According to r²SCAN, the (10-2) surface of Li9MgIrPd7In6 in #3 has a r2SCAN energy change on adsorption of CH4 without dissociation of -0.11 eV. According to a search for surface states (r²SCAN), Ca3MgCdO5 in #8 (face: (3 0 1)) has a computed electronic gap of the surface of 2.44 eV. At the r²SCAN level, Lu2O2Te in I4/mmm shows a ΔEf of -3.15 eV/atom. According to r²SCAN, Ti2Pt3AlGe3 in #156 has a B0 of 159 GPa.